Relaxed structures from a DFT study of the reaction O-ZnEt* + H2O → O-Zn(OH)* + C2H6 (co-reactant's ligand exchange; following O-H* + ZnEt2 → O-ZnEt* + C2H6; the grafted Zn is bonded to one O and one OH of the surface) on hydroxylated rutile SnO2(110), with 4.7 terminal OH and 4.7 bridging OH per nm²

They can include metastable forms and reference structures, such as a clean host or a free molecule. Learned potentials proposed many of the starting structures, and made any amorphous part.

A slab (C2H28O108Sn48Zn), relaxed in r2SCAN+rVV10 with the first 90 atoms held:
187
Lattice="11.7086 0 0 4.0184 10.9974 0 0 0 32.5" pbc="T T F"
H 0.828 0.143 6.004
H 3.453 1.976 6.006
H 6.062 3.806 6
H 8.692 5.643 6.003
H 11.317 7.475 6.007
H 13.927 9.304 6.001
O 2.922 1.295 6.444
O 5.537 3.125 6.444
O 8.164 4.962 6.444
O 10.786 6.794 6.445
O 13.402 8.622 6.445
O 4.319 10.459 6.444
H 6.565 1.755 6.693
H 9.187 3.588 6.692
H 11.807 5.422 6.694
H 2.718 7.256 6.695
H 5.341 9.089 6.694
H 7.963 10.921 6.693
O 7.095 1.01 7.107
O 9.716 2.843 7.107
O 12.337 4.676 7.109
O 3.249 6.51 7.108
O 5.871 8.343 7.108
O 8.492 10.176 7.108
O 9.669 0.12 8.24
O 12.29 1.953 8.241
O 3.202 3.786 8.242
O 5.824 5.619 8.24
O 8.445 7.452 8.241
O 11.066 9.284 8.242
Sn 2.659 1.777 8.392
Sn 5.279 3.61 8.392
Sn 7.901 5.443 8.391
Sn 10.522 7.275 8.392
Sn 13.143 9.109 8.392
Sn 4.056 10.942 8.392
Sn 8.5 1.793 8.464
Sn 11.122 3.626 8.466
Sn 2.034 5.459 8.466
Sn 4.655 7.292 8.465
Sn 7.277 9.125 8.466
Sn 9.898 10.958 8.466
O 4.719 1.633 8.638
O 7.339 3.466 8.635
O 9.961 5.299 8.638
O 12.582 7.132 8.639
O 3.494 8.965 8.635
O 6.116 10.798 8.637
O 7.262 0.776 9.745
O 9.883 2.609 9.745
O 12.504 4.442 9.746
O 3.417 6.274 9.745
O 6.038 8.107 9.745
O 8.659 9.94 9.746
O 11.658 0.071 10.449
O 2.571 1.904 10.45
O 5.192 3.738 10.449
O 7.813 5.571 10.449
O 10.434 7.403 10.45
O 13.055 9.236 10.45
Sn 1.314 0.911 11.747
O 5.114 1.058 11.712
Sn 3.936 2.744 11.747
O 7.735 2.891 11.712
Sn 6.556 4.577 11.747
O 10.356 4.724 11.713
Sn 9.178 6.41 11.747
O 12.977 6.557 11.713
Sn 11.799 8.243 11.747
O 3.89 8.39 11.713
Sn 14.42 10.076 11.748
O 6.511 10.223 11.714
Sn 7.173 0.905 11.802
Sn 9.794 2.737 11.802
Sn 12.415 4.57 11.802
Sn 3.328 6.403 11.802
Sn 5.949 8.236 11.802
Sn 8.57 10.069 11.803
O 9.226 0.759 11.857
O 11.847 2.592 11.857
O 2.76 4.425 11.858
O 5.381 6.258 11.858
O 8.002 8.091 11.858
O 10.623 9.924 11.857
O 2.657 1.782 13.054
O 5.278 3.615 13.054
O 7.899 5.448 13.054
O 10.52 7.281 13.055
O 13.141 9.114 13.055
O 4.054 10.947 13.054
O 7.121 0.978 13.847
O 9.742 2.811 13.847
O 12.365 4.646 13.849
O 3.278 6.467 13.848
O 5.901 8.303 13.845
O 8.527 10.138 13.846
O 9.64 0.165 15.039
O 12.264 2.001 15.035
O 5.796 5.663 15.047
O 8.419 7.496 15.046
Sn 11.696 0.02 15.096
Sn 2.603 1.849 15.11
Sn 5.227 3.683 15.101
O 3.173 3.828 15.058
Sn 7.85 5.517 15.1
Sn 4.619 7.342 15.147
Sn 10.473 7.351 15.1
Sn 7.245 9.178 15.143
Sn 13.096 9.185 15.103
O 11.041 9.33 15.054
Sn 5.845 0.014 15.156
O 4.663 1.697 15.193
Sn 8.467 1.846 15.155
O 7.286 3.532 15.192
Sn 11.088 3.678 15.154
O 9.908 5.365 15.191
Sn 13.708 5.512 15.159
O 12.532 7.199 15.191
O 3.445 9.027 15.181
O 6.068 10.859 15.18
O 5.985 8.186 16.443
O 7.204 0.858 16.451
O 9.831 2.686 16.453
O 12.45 4.522 16.453
O 3.367 6.359 16.459
O 8.598 10.017 16.453
O 11.622 0.136 17.132
O 2.507 1.946 17.175
O 5.136 3.807 17.158
O 7.758 5.647 17.158
O 10.389 7.475 17.156
O 13.032 9.304 17.161
O 5.056 1.116 18.267
O 7.686 2.958 18.269
O 10.303 4.786 18.27
O 12.932 6.62 18.271
O 3.863 8.448 18.322
O 6.465 10.262 18.335
Sn 3.891 2.785 18.434
Sn 6.523 4.618 18.433
Sn 9.151 6.454 18.434
Sn 11.775 8.296 18.431
Sn 14.404 10.149 18.443
Sn 1.254 0.938 18.479
Sn 7.118 0.982 18.508
Sn 9.749 2.803 18.514
Sn 12.365 4.644 18.51
Sn 3.281 6.473 18.519
Sn 5.909 8.3 18.485
Sn 8.53 10.134 18.51
O 9.18 0.808 18.644
O 10.604 9.965 18.644
O 11.823 2.648 18.658
O 2.734 4.465 18.662
O 5.364 6.296 18.677
O 7.982 8.124 18.662
O 2.688 1.742 19.815
O 5.303 3.571 19.792
O 7.926 5.411 19.8
O 10.553 7.248 19.792
O 13.172 9.077 19.799
O 4.059 10.911 19.756
H 3.221 1.009 20.229
H 5.834 2.824 20.205
H 8.455 4.664 20.211
H 11.085 6.503 20.206
H 13.689 8.322 20.206
O 6.849 1.45 20.459
O 9.489 3.292 20.463
O 12.108 5.132 20.461
O 3.01 6.942 20.474
O 8.331 10.616 20.47
O 5.761 8.544 20.55
H 6.296 0.773 20.876
H 8.985 2.6 20.915
H 11.575 4.453 20.898
H 2.448 6.275 20.896
H 5.645 7.671 20.948
H 7.918 9.889 20.953
Zn 4.382 9.735 21.306
H 13.354 10.948 21.949
H 10.547 1.124 22.441
C 10.058 0.192 22.732
C 15.089 10.059 22.934
H 14.59 9.129 23.221
H 9.492 0.391 23.649
H 4.077 10.298 23.742

A slab (C2H30O109Sn48Zn), relaxed in r2SCAN+rVV10 with the first 90 atoms held:
190
Lattice="11.7086 0 0 4.0184 10.9974 0 0 0 32.5" pbc="T T F"
H 0.828 0.143 6.004
H 3.453 1.976 6.006
H 6.062 3.806 6
H 8.692 5.643 6.003
H 11.317 7.475 6.007
H 13.927 9.304 6.001
O 2.922 1.295 6.444
O 5.537 3.125 6.444
O 8.164 4.962 6.444
O 10.786 6.794 6.445
O 13.402 8.622 6.445
O 4.319 10.459 6.444
H 6.565 1.755 6.693
H 9.187 3.588 6.692
H 11.807 5.422 6.694
H 2.718 7.256 6.695
H 5.341 9.089 6.694
H 7.963 10.921 6.693
O 7.095 1.01 7.107
O 9.716 2.843 7.107
O 12.337 4.676 7.109
O 3.249 6.51 7.108
O 5.871 8.343 7.108
O 8.492 10.176 7.108
O 9.669 0.12 8.24
O 12.29 1.953 8.241
O 3.202 3.786 8.242
O 5.824 5.619 8.24
O 8.445 7.452 8.241
O 11.066 9.284 8.242
Sn 2.659 1.777 8.392
Sn 5.279 3.61 8.392
Sn 7.901 5.443 8.391
Sn 10.522 7.275 8.392
Sn 13.143 9.109 8.392
Sn 4.056 10.942 8.392
Sn 8.5 1.793 8.464
Sn 11.122 3.626 8.466
Sn 2.034 5.459 8.466
Sn 4.655 7.292 8.465
Sn 7.277 9.125 8.466
Sn 9.898 10.958 8.466
O 4.719 1.633 8.638
O 7.339 3.466 8.635
O 9.961 5.299 8.638
O 12.582 7.132 8.639
O 3.494 8.965 8.635
O 6.116 10.798 8.637
O 7.262 0.776 9.745
O 9.883 2.609 9.745
O 12.504 4.442 9.746
O 3.417 6.274 9.745
O 6.038 8.107 9.745
O 8.659 9.94 9.746
O 11.658 0.071 10.449
O 2.571 1.904 10.45
O 5.192 3.738 10.449
O 7.813 5.571 10.449
O 10.434 7.403 10.45
O 13.055 9.236 10.45
Sn 1.314 0.911 11.747
O 5.114 1.058 11.712
Sn 3.936 2.744 11.747
O 7.735 2.891 11.712
Sn 6.556 4.577 11.747
O 10.356 4.724 11.713
Sn 9.178 6.41 11.747
O 12.977 6.557 11.713
Sn 11.799 8.243 11.747
O 3.89 8.39 11.713
Sn 14.42 10.076 11.748
O 6.511 10.223 11.714
Sn 7.173 0.905 11.802
Sn 9.794 2.737 11.802
Sn 12.415 4.57 11.802
Sn 3.328 6.403 11.802
Sn 5.949 8.236 11.802
Sn 8.57 10.069 11.803
O 9.226 0.759 11.857
O 11.847 2.592 11.857
O 2.76 4.425 11.858
O 5.381 6.258 11.858
O 8.002 8.091 11.858
O 10.623 9.924 11.857
O 2.657 1.782 13.054
O 5.278 3.615 13.054
O 7.899 5.448 13.054
O 10.52 7.281 13.055
O 13.141 9.114 13.055
O 4.054 10.947 13.054
O 7.123 0.973 13.846
O 9.745 2.807 13.846
O 12.37 4.643 13.848
O 3.281 6.464 13.849
O 5.904 8.297 13.847
O 8.529 10.131 13.846
O 9.642 0.162 15.05
O 12.264 2 15.043
Sn 11.698 0.017 15.096
Sn 2.605 1.845 15.107
Sn 5.229 3.681 15.098
O 3.173 3.827 15.064
Sn 7.852 5.514 15.099
O 5.797 5.662 15.054
Sn 4.62 7.34 15.149
Sn 10.475 7.349 15.1
O 8.419 7.495 15.059
Sn 7.242 9.175 15.148
Sn 13.099 9.183 15.109
O 11.044 9.327 15.066
Sn 5.844 0.011 15.154
O 4.664 1.696 15.187
Sn 8.469 1.845 15.154
O 7.288 3.53 15.184
Sn 11.09 3.68 15.15
O 9.91 5.365 15.182
Sn 13.712 5.512 15.159
O 12.535 7.198 15.192
O 3.445 9.024 15.18
O 6.067 10.857 15.168
O 7.205 0.855 16.444
O 9.83 2.7 16.448
O 8.591 10.022 16.449
O 12.441 4.543 16.454
O 3.36 6.37 16.464
O 5.966 8.199 16.455
O 11.638 0.108 17.134
O 2.512 1.925 17.169
O 5.143 3.8 17.151
O 7.774 5.631 17.154
O 10.412 7.449 17.159
O 13.056 9.278 17.177
O 5.067 1.109 18.263
O 7.686 2.95 18.267
O 10.315 4.789 18.291
O 6.461 10.257 18.345
Sn 3.9 2.769 18.42
Sn 6.532 4.608 18.428
Sn 9.153 6.451 18.433
O 12.959 6.628 18.355
Sn 11.777 8.291 18.434
O 3.845 8.419 18.438
Sn 1.254 0.937 18.48
Sn 7.13 0.966 18.501
Sn 9.75 2.807 18.509
Sn 12.372 4.637 18.509
Sn 3.304 6.436 18.527
Sn 5.912 8.293 18.503
Sn 8.527 10.132 18.507
Sn 14.415 10.151 18.461
O 9.193 0.822 18.604
O 11.825 2.647 18.646
O 2.731 4.436 18.604
O 5.381 6.286 18.647
O 7.993 8.12 18.634
O 10.592 9.954 18.611
O 2.695 1.742 19.807
O 5.304 3.564 19.785
O 7.93 5.408 19.799
O 10.559 7.244 19.803
O 13.059 9.246 19.775
O 4.053 10.931 19.766
H 3.221 1.011 20.235
H 5.832 2.819 20.197
H 8.462 4.66 20.208
H 11.084 6.502 20.216
O 6.863 1.424 20.455
O 9.476 3.281 20.461
O 12.162 5.093 20.477
O 5.855 8.542 20.55
O 8.336 10.61 20.469
O 3.173 6.498 20.563
H 13.455 8.929 20.613
H 2.438 5.922 20.83
H 6.292 0.754 20.859
H 8.936 2.6 20.886
H 11.662 4.397 20.927
H 7.869 9.907 20.94
H 5.749 7.687 20.985
H 3.178 7.725 21.299
Zn 4.753 10.04 21.398
O 14.824 8.685 21.732
H 1.049 2.096 21.853
H 11.296 1.597 22.682
H 14.642 8.583 22.671
C 0.677 1.605 22.755
C 1.253 0.192 22.899
H 2.345 0.234 22.967
H 0.943 2.244 23.605
H 4.934 10.734 23.836

A slab (C2H30O109Sn48Zn), relaxed in r2SCAN+rVV10 with the first 90 atoms held:
190
Lattice="11.7086 0 0 4.0184 10.9974 0 0 0 32.5" pbc="T T F"
H 0.828 0.143 6.004
H 3.453 1.976 6.006
H 6.062 3.806 6
H 8.692 5.643 6.003
H 11.317 7.475 6.007
H 13.927 9.304 6.001
O 2.922 1.295 6.444
O 5.537 3.125 6.444
O 8.164 4.962 6.444
O 10.786 6.794 6.445
O 13.402 8.622 6.445
O 4.319 10.459 6.444
H 6.565 1.755 6.693
H 9.187 3.588 6.692
H 11.807 5.422 6.694
H 2.718 7.256 6.695
H 5.341 9.089 6.694
H 7.963 10.921 6.693
O 7.095 1.01 7.107
O 9.716 2.843 7.107
O 12.337 4.676 7.109
O 3.249 6.51 7.108
O 5.871 8.343 7.108
O 8.492 10.176 7.108
O 9.669 0.12 8.24
O 12.29 1.953 8.241
O 3.202 3.786 8.242
O 5.824 5.619 8.24
O 8.445 7.452 8.241
O 11.066 9.284 8.242
Sn 2.659 1.777 8.392
Sn 5.279 3.61 8.392
Sn 7.901 5.443 8.391
Sn 10.522 7.275 8.392
Sn 13.143 9.109 8.392
Sn 4.056 10.942 8.392
Sn 8.5 1.793 8.464
Sn 11.122 3.626 8.466
Sn 2.034 5.459 8.466
Sn 4.655 7.292 8.465
Sn 7.277 9.125 8.466
Sn 9.898 10.958 8.466
O 4.719 1.633 8.638
O 7.339 3.466 8.635
O 9.961 5.299 8.638
O 12.582 7.132 8.639
O 3.494 8.965 8.635
O 6.116 10.798 8.637
O 7.262 0.776 9.745
O 9.883 2.609 9.745
O 12.504 4.442 9.746
O 3.417 6.274 9.745
O 6.038 8.107 9.745
O 8.659 9.94 9.746
O 11.658 0.071 10.449
O 2.571 1.904 10.45
O 5.192 3.738 10.449
O 7.813 5.571 10.449
O 10.434 7.403 10.45
O 13.055 9.236 10.45
Sn 1.314 0.911 11.747
O 5.114 1.058 11.712
Sn 3.936 2.744 11.747
O 7.735 2.891 11.712
Sn 6.556 4.577 11.747
O 10.356 4.724 11.713
Sn 9.178 6.41 11.747
O 12.977 6.557 11.713
Sn 11.799 8.243 11.747
O 3.89 8.39 11.713
Sn 14.42 10.076 11.748
O 6.511 10.223 11.714
Sn 7.173 0.905 11.802
Sn 9.794 2.737 11.802
Sn 12.415 4.57 11.802
Sn 3.328 6.403 11.802
Sn 5.949 8.236 11.802
Sn 8.57 10.069 11.803
O 9.226 0.759 11.857
O 11.847 2.592 11.857
O 2.76 4.425 11.858
O 5.381 6.258 11.858
O 8.002 8.091 11.858
O 10.623 9.924 11.857
O 2.657 1.782 13.054
O 5.278 3.615 13.054
O 7.899 5.448 13.054
O 10.52 7.281 13.055
O 13.141 9.114 13.055
O 4.054 10.947 13.054
O 7.121 0.977 13.847
O 9.742 2.811 13.848
O 12.365 4.645 13.848
O 3.279 6.467 13.847
O 5.904 8.302 13.847
O 8.527 10.135 13.847
O 9.641 0.166 15.038
O 12.262 1.999 15.039
O 5.796 5.663 15.047
Sn 11.696 0.018 15.1
Sn 2.603 1.848 15.108
Sn 5.227 3.683 15.099
O 3.172 3.829 15.059
Sn 7.85 5.515 15.1
Sn 4.622 7.343 15.145
Sn 10.473 7.35 15.095
O 8.417 7.495 15.05
Sn 13.099 9.187 15.106
O 11.044 9.329 15.063
Sn 5.844 0.014 15.155
O 4.663 1.698 15.192
Sn 8.467 1.845 15.155
O 7.286 3.531 15.19
Sn 11.087 3.677 15.153
O 9.908 5.364 15.19
Sn 13.708 5.513 15.155
O 12.533 7.2 15.193
O 3.446 9.025 15.18
Sn 7.243 9.177 15.151
O 6.067 10.859 15.179
O 7.208 0.855 16.448
O 12.448 4.526 16.45
O 9.831 2.688 16.456
O 3.367 6.363 16.455
O 5.974 8.19 16.455
O 8.598 10.02 16.451
O 11.621 0.121 17.14
O 10.392 7.463 17.148
O 2.503 1.946 17.171
O 5.137 3.812 17.155
O 7.758 5.641 17.158
O 13.053 9.304 17.17
O 5.06 1.116 18.254
O 7.686 2.955 18.268
O 10.307 4.787 18.285
O 12.937 6.624 18.272
O 6.464 10.265 18.337
Sn 3.894 2.781 18.423
Sn 6.524 4.615 18.436
Sn 9.148 6.453 18.431
Sn 11.769 8.299 18.406
O 3.858 8.431 18.387
Sn 1.25 0.941 18.478
Sn 7.119 0.979 18.504
Sn 9.749 2.802 18.518
Sn 12.365 4.646 18.503
Sn 3.287 6.458 18.51
Sn 5.913 8.298 18.505
Sn 8.528 10.137 18.508
Sn 14.415 10.145 18.482
O 2.735 4.461 18.644
O 7.992 8.125 18.633
O 10.604 9.964 18.629
O 9.181 0.805 18.656
O 11.822 2.655 18.659
O 5.359 6.29 18.69
O 2.69 1.756 19.803
O 5.301 3.567 19.789
O 7.926 5.413 19.8
O 10.554 7.254 19.784
O 13.135 9.074 19.811
O 4.06 10.932 19.773
H 3.211 1.03 20.241
H 5.83 2.818 20.2
H 8.458 4.664 20.208
H 11.083 6.517 20.204
H 13.631 8.3 20.176
O 6.838 1.437 20.458
O 9.467 3.292 20.463
O 12.158 5.146 20.463
O 2.931 6.808 20.501
O 5.882 8.581 20.545
O 8.353 10.625 20.465
H 2.294 6.143 20.816
H 6.256 0.77 20.853
H 8.932 2.611 20.896
H 11.684 4.452 20.943
H 5.798 7.744 21.017
H 7.901 9.923 20.952
Zn 4.922 10.154 21.417
H 3.328 7.973 21.568
H 12.487 2.236 21.68
O 3.523 8.775 22.131
H 14.389 9.108 22.451
H 2.577 0.698 22.593
C 1.515 0.476 22.732
C 0.695 1.768 22.663
H 11.34 1.588 22.841
H 1.029 2.505 23.402
H 1.428 0.018 23.723

A slab (C2H30O109Sn48Zn), relaxed in r2SCAN+rVV10 with the first 90 atoms held:
190
Lattice="11.7086 0 0 4.0184 10.9974 0 0 0 32.5" pbc="T T F"
H 0.828 0.143 6.004
H 3.453 1.976 6.006
H 6.062 3.806 6
H 8.692 5.643 6.003
H 11.317 7.475 6.007
H 13.927 9.304 6.001
O 2.922 1.295 6.444
O 5.537 3.125 6.444
O 8.164 4.962 6.444
O 10.786 6.794 6.445
O 13.402 8.622 6.445
O 4.319 10.459 6.444
H 6.565 1.755 6.693
H 9.187 3.588 6.692
H 11.807 5.422 6.694
H 2.718 7.256 6.695
H 5.341 9.089 6.694
H 7.963 10.921 6.693
O 7.095 1.01 7.107
O 9.716 2.843 7.107
O 12.337 4.676 7.109
O 3.249 6.51 7.108
O 5.871 8.343 7.108
O 8.492 10.176 7.108
O 9.669 0.12 8.24
O 12.29 1.953 8.241
O 3.202 3.786 8.242
O 5.824 5.619 8.24
O 8.445 7.452 8.241
O 11.066 9.284 8.242
Sn 2.659 1.777 8.392
Sn 5.279 3.61 8.392
Sn 7.901 5.443 8.391
Sn 10.522 7.275 8.392
Sn 13.143 9.109 8.392
Sn 4.056 10.942 8.392
Sn 8.5 1.793 8.464
Sn 11.122 3.626 8.466
Sn 2.034 5.459 8.466
Sn 4.655 7.292 8.465
Sn 7.277 9.125 8.466
Sn 9.898 10.958 8.466
O 4.719 1.633 8.638
O 7.339 3.466 8.635
O 9.961 5.299 8.638
O 12.582 7.132 8.639
O 3.494 8.965 8.635
O 6.116 10.798 8.637
O 7.262 0.776 9.745
O 9.883 2.609 9.745
O 12.504 4.442 9.746
O 3.417 6.274 9.745
O 6.038 8.107 9.745
O 8.659 9.94 9.746
O 11.658 0.071 10.449
O 2.571 1.904 10.45
O 5.192 3.738 10.449
O 7.813 5.571 10.449
O 10.434 7.403 10.45
O 13.055 9.236 10.45
Sn 1.314 0.911 11.747
O 5.114 1.058 11.712
Sn 3.936 2.744 11.747
O 7.735 2.891 11.712
Sn 6.556 4.577 11.747
O 10.356 4.724 11.713
Sn 9.178 6.41 11.747
O 12.977 6.557 11.713
Sn 11.799 8.243 11.747
O 3.89 8.39 11.713
Sn 14.42 10.076 11.748
O 6.511 10.223 11.714
Sn 7.173 0.905 11.802
Sn 9.794 2.737 11.802
Sn 12.415 4.57 11.802
Sn 3.328 6.403 11.802
Sn 5.949 8.236 11.802
Sn 8.57 10.069 11.803
O 9.226 0.759 11.857
O 11.847 2.592 11.857
O 2.76 4.425 11.858
O 5.381 6.258 11.858
O 8.002 8.091 11.858
O 10.623 9.924 11.857
O 2.657 1.782 13.054
O 5.278 3.615 13.054
O 7.899 5.448 13.054
O 10.52 7.281 13.055
O 13.141 9.114 13.055
O 4.054 10.947 13.054
O 7.121 0.976 13.847
O 9.742 2.811 13.848
O 12.365 4.645 13.848
O 3.279 6.468 13.847
O 5.904 8.302 13.847
O 8.527 10.135 13.847
O 9.642 0.166 15.039
O 12.262 1.999 15.041
O 5.796 5.663 15.047
Sn 11.696 0.018 15.102
Sn 2.603 1.848 15.108
Sn 5.227 3.683 15.099
O 3.172 3.829 15.058
Sn 7.85 5.515 15.1
Sn 4.622 7.343 15.145
Sn 10.473 7.35 15.094
O 8.417 7.495 15.05
Sn 13.099 9.187 15.107
O 11.044 9.33 15.063
Sn 5.844 0.014 15.155
O 4.663 1.698 15.191
Sn 8.467 1.845 15.154
O 7.286 3.531 15.19
Sn 11.087 3.677 15.153
O 9.908 5.363 15.189
Sn 13.708 5.513 15.154
O 12.533 7.201 15.192
O 3.446 9.026 15.181
Sn 7.243 9.176 15.151
O 6.066 10.859 15.181
O 7.208 0.855 16.449
O 12.448 4.527 16.449
O 9.83 2.687 16.455
O 3.366 6.363 16.455
O 5.974 8.19 16.454
O 8.597 10.021 16.451
O 11.62 0.122 17.145
O 10.393 7.462 17.146
O 2.505 1.947 17.17
O 5.137 3.809 17.155
O 7.759 5.639 17.157
O 13.053 9.306 17.171
O 5.06 1.117 18.255
O 7.687 2.954 18.27
O 10.306 4.787 18.283
O 12.937 6.625 18.272
O 6.461 10.265 18.337
Sn 3.894 2.781 18.426
Sn 6.524 4.614 18.435
Sn 9.149 6.453 18.429
Sn 11.768 8.3 18.404
O 3.858 8.434 18.382
Sn 1.253 0.944 18.477
Sn 7.119 0.978 18.505
Sn 9.75 2.801 18.517
Sn 12.365 4.646 18.502
Sn 3.287 6.459 18.51
Sn 5.914 8.295 18.504
Sn 8.526 10.137 18.509
Sn 14.416 10.144 18.486
O 2.734 4.462 18.645
O 7.994 8.125 18.627
O 10.602 9.964 18.63
O 9.182 0.803 18.659
O 11.823 2.655 18.654
O 5.357 6.286 18.682
O 2.687 1.757 19.806
O 5.303 3.566 19.79
O 7.925 5.414 19.799
O 10.553 7.255 19.783
O 13.136 9.07 19.811
O 4.062 10.941 19.783
H 3.213 1.029 20.238
H 5.831 2.818 20.202
H 8.456 4.668 20.21
H 11.083 6.518 20.202
H 13.633 8.29 20.166
O 6.839 1.436 20.458
O 9.476 3.285 20.465
O 12.152 5.142 20.461
O 2.935 6.821 20.499
O 5.875 8.565 20.534
O 8.347 10.63 20.464
H 2.306 6.153 20.823
H 6.256 0.771 20.856
H 8.938 2.606 20.896
H 11.66 4.452 20.928
H 5.799 7.728 21.006
H 7.875 9.941 20.95
Zn 4.924 10.188 21.401
H 3.311 8.03 21.565
O 3.463 8.851 22.108
H 14.302 9.21 22.313
H 2.487 0.892 22.489
C 1.833 0.103 22.866
H 7.441 9.631 23.189
H 1.065 0.61 23.46
C 6.635 10.122 23.742
H 5.995 9.329 24.138
H 7.1 10.619 24.601

A slab (C2H30O109Sn48Zn), relaxed in r2SCAN+rVV10 with the first 90 atoms held:
190
Lattice="11.7086 0 0 4.0184 10.9974 0 0 0 32.5" pbc="T T F"
H 0.828 0.143 6.003
H 3.453 1.976 6.006
H 6.062 3.806 6
H 8.692 5.643 6.003
H 11.317 7.475 6.007
H 13.927 9.304 6.001
O 2.922 1.295 6.444
O 5.537 3.125 6.444
O 8.164 4.962 6.444
O 10.786 6.794 6.445
O 13.402 8.622 6.445
O 4.319 10.459 6.444
H 6.565 1.755 6.693
H 9.187 3.588 6.692
H 11.807 5.422 6.694
H 2.718 7.256 6.695
H 5.341 9.089 6.694
H 7.963 10.921 6.693
O 7.095 1.01 7.107
O 9.716 2.843 7.107
O 12.337 4.676 7.109
O 3.249 6.51 7.108
O 5.871 8.343 7.108
O 8.492 10.176 7.108
O 9.669 0.12 8.24
O 12.29 1.953 8.241
O 3.202 3.786 8.242
O 5.824 5.618 8.24
O 8.445 7.452 8.241
O 11.066 9.284 8.242
Sn 2.659 1.777 8.392
Sn 5.279 3.61 8.392
Sn 7.901 5.443 8.391
Sn 10.522 7.275 8.392
Sn 13.143 9.109 8.392
Sn 4.056 10.942 8.392
Sn 8.5 1.793 8.464
Sn 11.122 3.626 8.466
Sn 2.034 5.459 8.466
Sn 4.655 7.292 8.465
Sn 7.277 9.125 8.466
Sn 9.898 10.958 8.466
O 4.719 1.633 8.638
O 7.339 3.466 8.635
O 9.961 5.299 8.638
O 12.582 7.132 8.638
O 3.494 8.965 8.635
O 6.116 10.798 8.637
O 7.262 0.776 9.745
O 9.883 2.609 9.745
O 12.504 4.442 9.746
O 3.417 6.274 9.746
O 6.038 8.107 9.745
O 8.659 9.94 9.746
O 11.658 0.071 10.449
O 5.192 3.738 10.449
O 7.813 5.57 10.449
O 2.571 1.904 10.45
O 10.434 7.403 10.45
O 13.056 9.236 10.45
Sn 1.314 0.911 11.747
O 5.114 1.058 11.712
Sn 3.936 2.744 11.747
O 7.735 2.891 11.712
Sn 6.556 4.577 11.747
O 10.356 4.724 11.713
Sn 9.178 6.41 11.747
O 12.977 6.557 11.713
Sn 11.799 8.243 11.747
O 3.89 8.39 11.713
Sn 14.42 10.076 11.748
O 6.511 10.223 11.714
Sn 7.173 0.904 11.802
Sn 9.794 2.737 11.802
Sn 12.415 4.57 11.802
Sn 3.328 6.403 11.802
Sn 5.949 8.236 11.802
Sn 8.57 10.069 11.802
O 9.226 0.759 11.857
O 11.847 2.592 11.857
O 2.76 4.425 11.858
O 5.381 6.258 11.858
O 8.002 8.091 11.858
O 10.623 9.924 11.857
O 2.657 1.782 13.054
O 5.278 3.615 13.054
O 7.899 5.448 13.054
O 10.52 7.28 13.054
O 13.141 9.114 13.054
O 4.054 10.947 13.054
O 7.124 0.973 13.846
O 9.746 2.806 13.846
O 12.37 4.642 13.848
O 3.282 6.464 13.849
O 5.905 8.297 13.847
O 8.529 10.131 13.846
O 9.642 0.162 15.05
O 12.264 2 15.043
Sn 11.699 0.017 15.097
Sn 2.605 1.845 15.108
Sn 5.229 3.68 15.099
O 3.173 3.826 15.063
Sn 7.853 5.514 15.099
O 5.798 5.661 15.053
Sn 4.62 7.34 15.148
Sn 10.476 7.348 15.099
O 8.419 7.495 15.058
Sn 7.242 9.175 15.148
Sn 13.099 9.182 15.109
O 11.044 9.327 15.066
Sn 5.845 0.011 15.154
O 4.664 1.695 15.187
Sn 8.469 1.845 15.155
O 7.288 3.529 15.184
Sn 11.09 3.679 15.151
O 9.911 5.364 15.182
Sn 13.712 5.511 15.158
O 12.535 7.197 15.191
O 3.446 9.024 15.179
O 6.068 10.856 15.168
O 7.206 0.854 16.444
O 9.831 2.699 16.448
O 8.591 10.022 16.449
O 12.441 4.542 16.454
O 3.36 6.37 16.463
O 5.966 8.199 16.454
O 11.638 0.109 17.134
O 2.512 1.924 17.17
O 5.144 3.798 17.151
O 7.775 5.63 17.154
O 10.413 7.448 17.158
O 13.056 9.279 17.176
O 5.067 1.108 18.263
O 7.686 2.95 18.267
O 10.316 4.789 18.293
O 6.462 10.256 18.346
Sn 3.9 2.768 18.42
Sn 6.532 4.607 18.428
Sn 9.153 6.451 18.433
O 12.959 6.628 18.353
Sn 11.777 8.291 18.433
O 3.846 8.419 18.437
Sn 1.255 0.936 18.482
Sn 7.131 0.966 18.501
Sn 9.751 2.807 18.51
Sn 12.373 4.637 18.509
Sn 3.304 6.436 18.526
Sn 5.912 8.291 18.502
Sn 8.527 10.132 18.507
Sn 14.416 10.151 18.461
O 9.194 0.822 18.603
O 11.825 2.646 18.648
O 2.732 4.436 18.602
O 5.381 6.285 18.646
O 7.994 8.119 18.633
O 10.593 9.953 18.61
O 2.693 1.743 19.809
O 5.304 3.563 19.785
O 7.929 5.409 19.799
O 10.559 7.245 19.803
O 13.058 9.246 19.775
O 4.053 10.93 19.767
H 3.219 1.013 20.238
H 5.831 2.819 20.198
H 8.461 4.661 20.208
H 11.085 6.505 20.216
O 6.863 1.421 20.455
O 9.476 3.28 20.462
O 12.17 5.097 20.477
O 5.856 8.535 20.548
O 8.339 10.609 20.469
O 3.172 6.498 20.561
H 13.455 8.928 20.612
H 2.433 5.925 20.826
H 6.29 0.751 20.858
H 8.937 2.598 20.887
H 11.673 4.401 20.932
H 7.872 9.906 20.941
H 5.752 7.679 20.98
H 3.181 7.724 21.294
Zn 4.756 10.034 21.398
O 14.827 8.683 21.731
H 0.989 2.085 21.877
H 14.64 8.575 22.668
H 11.294 1.546 22.78
C 0.678 1.579 22.794
C 1.291 0.178 22.892
H 2.384 0.246 22.909
H 0.974 2.217 23.635
H 5.028 10.701 23.838
